Calculated properties

## second transition state in the aqueous cleavage of the Si-Si bond of Si(OH)F-Si on an edge of a ten-atom cage cut from silicon and capped with H, as on a (100) face (a cluster model of silicon) by HF2⁻ with NH4⁺, 3 further explicit waters, etchant at 1 mol/L, its parts already together, associative path; at this point: Si-Si breaks
ωB97M-V/SMD//B3LYP-D4 results
Si(central)–Si(leaving) Wiberg index: 0.13
intrinsic atomic orbital partial charge on the central silicon atom: 1.59 e
leaving-silicon IAO charge: -0.42 e

## bare (110)-oriented Mo, band of the bend of CH bonded to two C and two Mo (mixed with the C-C stretch of C bonded to three C and Mo; one mode per cell) at the reacting site after the step Pt(MeCp)Me3 → Pt(MeCp)Me2* + Me*, simulation cell of 1.1 nm²
r²SCAN+rVV10 results
remark: other bonds also changed, which the equation doesn't show; the product may have lower forms
contribution of the assigned motion to the band: 50 %

## CH3* on Al/Cu-terminated η2-CuAl(001), Miller indices in the b < c < a setting
RPBE//rev-vdW-DF2 results
remark: the same calculation in rev-vdW-DF2 missed its lab check
energy of adsorption (negative = exothermic): -2.09 eV
formation energy with CH4(g) and H2(g) as reference states: 0.28 eV

## bare β-Si3N4(0001), C atom (in C5HF6O2; bonded to 3 F and C; one of 2 alike) of reacted hexafluoroacetylacetone (enol) (split into C5HF6O2 (on N and Si) and H (on N)), coverage 0.67 per nm²
PBEsol ΔSCF on r²SCAN+rVV10 geometries results
remark: its lab check passed, but had no case like this; the surface is metastable, as it has a lower form; other products may be lower
C 1s binding energy (referenced to the vacuum level of the adsorbate-free surface, calibrated to one measured line): 297.01 eV

## Al2O3 in R-3c, (01-12) cleavage through a layer of interstitial H, corundum-type structure, 4.1 H per nm² or 1 per primitive cell of the plane, neutral cell, cut between atomic planes 1.35 Å apart, with O outermost on both sides, with H on the relaxed surface after cleaving
r²SCAN results
remark: may depend on the slab's thickness; on a k-mesh that may miss the band edges
calculated band gap Eg of the slab (surface states included): 0.83 eV

## dissociation of adsorbed CH3CH(CH3)OH into adsorbed CH3C(CH3)OH and H on Ir(111) at an EtCp precoverage of 1.9 nm⁻², A = 1.61 nm²
RPBE//rev-vdW-DF2 results
remark: any barrier to entering the layer is left out
transition-state energy relative to the gas-phase reactant: 1.08 eV

## adsorbate-free Al (111) facet, C atom (in C5H5Ru; bonded to H, 2 C and Ru; one of 5 alike) of the adsorbed product of the step RuCp2 → Ru(C5H5)* + C5H5*, surface coverage 0.91 nm⁻²
r²SCAN ΔSCF on r²SCAN+rVV10 geometries results
remark: its lab check passed, but had no case like this; the product may have lower forms
C 1s BE (vs. EF, one-point calibration to experiment): 284.69 eV

## amorphous In-Ga-Zn-O (In:Ga:Zn = 3:2:1), O atom (bonded to 2 In and 2 Ga; 3.83 Å from the defect) at an O vacancy (charge +2; the missing O was bonded to 1 In and 2 Ga; nearest metals In at 2.2 Å, Ga at 2.4 Å, Ga at 3.2 Å, In at 3.7 Å and Ga at 3.8 Å)
r²SCAN results
remark: such values missed their lab check; a learned potential made the glass
¹⁷O C_Q: 3.17 MHz
η (EFG): 0.20

## gallium zinc oxide (amorphous, 2 Ga per 1 Zn), O vacancy holding one H (charge 0; as H on metal; the missing O was bonded to 2 Ga and 2 Zn; nearest metals Ga at 1.8 Å, Ga at 2.0 Å, Zn at 2.1 Å, Zn at 2.7 Å and Zn at 2.8 Å)
HSE06 on r²SCAN geometries results
remark: not checked against measurements; a learned potential made the glass; this form is never the stable one in HSE06
standard deviation σ of the entire In, Ga and H hyperfine pattern in ESR: 120.2 mT
overall ESR hyperfine broadening from In, Ga and H nuclei (standard deviation σ, single dominant nucleus excluded): 9.4 mT
spin participation ratio (as a fraction of a cell of about 170 atoms): 0.026

## reaction Ni(acac)2* → Ni(acac)* + acac* on Ni/Si-terminated NiSi(111) precovered with 3.9 I per nm², 1.54 nm² cell, acac: acetylacetonate
r²SCAN+rVV10//rev-vdW-DF2 results
remark: the same calculation in rev-vdW-DF2 missed its lab check on clean surfaces' barriers; no saddle, and the path may rise further; DFT didn't follow the whole path
energy barrier of the proposed pathway from the adsorbed reactant: 0.35 eV
Ea,app along the proposed path (gas-phase reactant as reference): -1.99 eV

## otherwise H-terminated 3C-SiC(001)-(2×1) surface, reaction B(CH3)3(g) → B(CH3)2* + CH3* (dissociative adsorption) at the two atoms of one dimer (bare Si and bare Si), surface supercell of 1.52 nm²
r²SCAN+rVV10 results
transition-state interatomic distance of the B–Si bond made in the reaction: 2.89 Å
transition-state interatomic distance of the C–Si bond made in the reaction: 2.54 Å
transition-state interatomic distance of the B–C bond broken in the reaction: 1.61 Å
lower bound on the TS imaginary frequency: 50 cm⁻¹

## interfacial C replacing Si in the CSL-matched B20 CoSi(001)/TaN(0001) interface with Ta-terminated WC-type TaN, solute coverage 1 atom per 1.54 nm², 8:21 coincidence cell, 0° rotation, TaN strained -0.5% and -1.5%
RPBE results
remark: the same calculation in r2SCAN missed its lab check; an idealized interface, with no sites tried inside the TaN; the interface was relaxed in a higher electronic state; the host has moments that may be an artifact; the conductor would break within itself first
solute-induced change in the work of separation per solute atom in the Rice-Wang model, solute on the CoSi side after fracture (negative = embrittling): 0.94 eV

## zinc-blende GaAs in F-43m, S on As's site next to a vacancy of Ga, charge 0, spin 1, about Cs symmetry, nucleus: As with 3 Ga at 2.44 to 2.47 Å, 3.61 Å from the atom with the most spin
HSE results
remark: the ground state is unsure
arsenic-75 quadrupolar coupling constant CQ: 54.7 MHz
quadrupole asymmetry parameter: 0.49
Voronoi spin population of the atom: 0.293 electrons
Ns↑ − Ns↓ in the atom's PAW sphere: 0.025 electrons
Np↑ − Np↓ in the atom's PAW sphere: 0.144 electrons
d-orbital spin population in the atom's PAW sphere: 0.001 electrons

## amorphous In-Ga-Zn-O (In:Ga:Zn = 2:3:1), O atom (bonded to 2 Ga and 1 Zn; 3.91 Å from the defect) at interstitial H (charge -1; as H on metal; nearest metals Ga at 1.6 Å, Ga at 2.3 Å, Ga at 2.5 Å, Ga at 2.7 Å and Ga at 3.0 Å)
r²SCAN results
remark: not checked against measurements; a learned potential made the glass; usually not the lowest form at this charge; without the cell's charged background, about 0.2 eV higher per unit of positive charge; with the core hole its sign may differ
initial-state chemical shift of the O 1s binding energy from its mean in the defect-free film: 0.44 eV
initial-state O 1s core-level shift (CLS) from the same atom's binding energy in the pristine structure: -0.06 eV

## α-cristobalite SiO2(101) with 4.9 single silanols per nm², etch step (*CH2)2(*O)SiF + H(g) → (*CH2)2SiF• + *OH (H• breaking the Si-O back bond, from the O side; CH2 in place of two of the site's O neighbours), 1.63 nm² cell
r²SCAN+rVV10 results
remark: not checked against measurements
initial-state adsorption energy Ead (negative for binding): -0.09 eV
reaction energy from separated reactants to product: 1.06 eV
reaction energy E_rxn of product formation at the best site located, referenced to infinitely separated reactants: 0.83 eV

## alpha-MoO3 in Pnma, B on Mo's site
r²SCAN+rVV10 with HSE06 band edges results
zero-phonon line for hole capture in charge state 0: 2.00 eV

## As dangling bond (backed by two Ga and one As) with added NH2 near the interface of Al2O3 on As-terminated GaAs(001), in the GaAs layer, 1.2 Å from its lower arsenic-terminated (001) boundary with Al2O3 (interface 2)
r²SCAN results
remark: one site in one model; the site was built around H, so may be tight; a lower structure may be missing; the passivant also bonds to other atoms; not checked against measurements
passivation reaction energy (negative = exothermic) with N2 and H2 molecules as reservoirs, EF at mid-gap of GaAs: -0.30 eV
reaction energy for defect + NH3 → passivated defect + 1/2 H2 (negative if exothermic), Fermi level at midgap of GaAs: 0.69 eV

## isolated Pt adatom on Ni(111) under 1.5% biaxial tensile strain
RPBE results
shortest adatom–Ni bond length at the saddle point of the hop with the lowest activation energy: 2.39 Å
hTS of the easiest hop (zero at the clean surface's outermost atom): 1.88 Å
QTAIM (Bader) charge at the saddle point of the lowest-barrier hop: -0.42 e
absolute Hirshfeld spin moment of the adatom at the saddle point of the easiest hop: 0.42 μ_B

## IrSi in Pnma, I migration by the interstitial mechanism, at rest I takes a site of Si and pushes that atom out, in the slowest direction, along [100]
RPBE + harmonic transition-state theory on rescaled r²SCAN geometries and vibrations results
remark: not checked against measurements; the lowest interstitial has a host atom off its site, which may take a high barrier to reach; the small cell strains the interstitial, raising its energy; the small cell strains the saddle, raising its energy; one saddle of the network is mostly a move of host atoms, with an assumed prefactor; a lower path may have been missed; most of the impurity would be trapped at vacancies, so a measured diffusivity would be lower; reaching this path from the most stable site may cost more
log10 of the diffusion coefficient in m²/s at 100 °C: -42.8
log10 of the diffusion coefficient in m²/s at 400 °C: -26.7
log10 of the diffusion coefficient in m²/s at 800 °C: -19.4
effective activation energy of diffusivity, −kB d(ln D)/d(1/T), at 400 °C: 2.66 eV
log10 of the diffusion pre-exponential factor D0 (m²/s) at 400 °C: -6.7

## zinc-blende SiGe in F-43m, Zn on Si's site, an ordered alloy, charge -1, spin 1/2, about Cs symmetry, nucleus: Ge with 3 Si at 2.38 to 2.39 Å and 1 Zn at 2.50 Å, with the most spin
DD-PBE0 on HSE06 geometries results
remark: probably depends on the cell's size; the isotropic part lacks core polarization
isotropic hyperfine coupling A_iso of the ⁷³Ge nucleus: -28.5 MHz
b(⁷³Ge) (hyperfine tensor with A∥ = a + 2b): -10.1 MHz

## a single Mn adatom on W(211)
transition-state theory on PBEsol results
remark: the same calculation in r2SCAN+rVV10 missed its lab check on barriers; the search for paths was incomplete; a saddle lies slightly off the traced path
adatom hop rate per path along the second-easiest diffusion direction at 25 °C: 1e-14 s⁻¹
adatom hop rate per path along the second-easiest diffusion direction at 100 °C: 2.3e-09 s⁻¹
adatom hop rate per path along the second-easiest diffusion direction at 250 °C: 0.0029 s⁻¹
adatom hop rate per path along the second-easiest diffusion direction at 400 °C: 6.9 s⁻¹

## diamond (C), substitutional Fe dopant (FeC), charge -1, spin 1/2, about C3v symmetry, nucleus: C with 3 C at 1.49 Å and 1 Fe at 1.75 Å, 1.75 Å from the atom with the most spin
DD-PBE0 on HSE06 geometries results
¹³C isotropic hyperfine parameter a_iso: -4.79 MHz
b(¹³C) (where A∥ = a + 2b): 18.0 MHz
Voronoi spin population of the atom: 0.133 electrons

## the reaction (CH3)3CNH2* → CH3C(CH2)(CH3)NH2* + H* on Rh(111) precovered with 1.9 (Cp) per nm², 1.57 nm² cell
harmonic transition-state theory on RPBE//rev-vdW-DF2 results
remark: may be too fast, as any rise to the separated fragments isn't counted; the reactant is unbound in this method, so this means little
log10 k_fwd (s⁻¹) at 200 °C: 2.1
log10 k_fwd (s⁻¹) at 300 °C: 3.9
log10 k_fwd (s⁻¹) at 400 °C: 5.1

## indium gallium oxide (amorphous, 3 In per 1 Ga), In atom (bonded to 5 O; to 6 O without the defect; 2.36 Å from the defect) at an O vacancy holding one H (charge +1; as H on metal; the missing O was bonded to 4 In; nearest metals In at 2.2 Å, In at 2.3 Å, In at 2.3 Å, In at 2.4 Å and In at 3.6 Å)
HSE06 on r²SCAN geometries results
remark: such values missed their lab check, which had only other elements; a learned potential made the glass
¹¹⁵In quadrupolar coupling constant C_Q: -261 MHz

## rutile O2Ti, Ru-for-Ti substitution (RuTi), charge +2, spin 1, about C2 symmetry, nucleus: O with 1 Ru at 1.84 Å and 2 Ti at 2.12 to 2.13 Å, 1.84 Å from the atom with the most spin, mean of 2 alike
PBEsol on HSE06 geometries results
¹⁷O isotropic hyperfine coupling constant: -0.44 MHz
axial component of the ¹⁷O hyperfine tensor, (A∥ − A_iso)/2: -9.08 MHz
¹⁷O quadrupolar coupling constant CQ: -2.30 MHz
Voronoi spin population of the atom: 0.096 electrons

## Mo(110)/a-Al2O3/Mo(110) (+6.2 O/nm²), O atom (bonded to 2 Al at 1.72 to 1.86 Å and 1 La at 2.29 Å; bonded to the added La; 3.5 Å into the amorphous Al2O3 from the electrode's outer plane) at La on Al's site (2.4 Å into the amorphous Al2O3 from the electrode's outer plane) in a stack
r²SCAN ΔSCF results
remark: atoms' shifts narrowly missed their lab check; one small model of the interface; the stack has a lower, rebuilt form; the shift's zero is unsure by a few tenths of an eV
O 1s core-level shift (CLS) referenced to the average binding energy 3 to 5.5 Å from the metal in amorphous Al2O3 with the defect absent: -1.23 eV

## orthorhombic (Pca2_1) ZrO2(001) ferroelectric capacitor with W(110) electrodes at zero bias, 8 cation planes thick, bcc W strained to fit the film, abrupt single-domain model, polarization counted from cubic fluorite, with 1/2 H added for each outermost cation at its top interface, polarized toward the top interface
PBEsol with a finer k-mesh on r²SCAN+rVV10 geometries results
remark: not checked against measurements; includes any change in the interface's reconstruction
energy of H addition to the stoichiometric interface, relative to H2 at 0 K, uncorrected: -0.71 eV per H added

## IrO2 in P42/mnm, Au in solid solution, element-rich limits at μi = μi(pure element) or where a vacancy formation energy reaches zero, other compounds neglected
r²SCAN results
remark: not checked against measurements; this route is in doubt
Q_int (equilibrium, Ir-rich, from the most stable site): 3.58 eV
Q_int (equilibrium, O-rich, from the most stable site): 6.44 eV

## ZnO (P63mc) with Ge on 2.78% of the Zn sites (1.2×10²¹ cm⁻³), periodic array of neutral dopants, at the undoped r2SCAN lattice, site symmetry 3m, no spin-orbit coupling
HSE06 on r²SCAN geometries results
remark: not checked against measurements; another form is close in energy, and other methods may prefer it; the Fermi level is uncertain
electron Fermi energy referenced to the conduction band edge: 1.752 eV

## aqueous oxidation of the Si-B bond of SiH2(OH)-BH3⁻ (a cluster model of boron-doped silicon) by H2O2 with NH3, 3 more explicit waters, c(etchant) = 1 mol/L, etchant preassembled, oxidation in one step
PBE0-D3(BJ)/SMD//B3LYP-D4 results
remark: this method missed its lab check; the change with temperature is unreliable
base-10 logarithm of the per-bond Eyring rate in s⁻¹ at 80 °C and a pre-associated etchant concentration of 1 mol L⁻¹: -3.4

## reaction Ru(acac)2(CO)2(g) → Ru(s) + 3 C2H4(g) + 6 CO(g) + H2(g), acac: acetylacetonate
CCSD(T) with measured sublimation enthalpies results
reaction enthalpy ΔH at T = 298 K: 5.90 eV

## Ti(cyclo[CCHCHCHCH])Cp adsorbed on Si/Ti-terminated C54-TiSi2(131) (axes a < b < c)
RPBE//rev-vdW-DF2 results
remark: the same calculation in rev-vdW-DF2 missed its lab check; an adsorbate's ring lies on the surface, and has nearly left its metal
energy of formation from Ti(s), CH4(g) and H2(g): 10.74 eV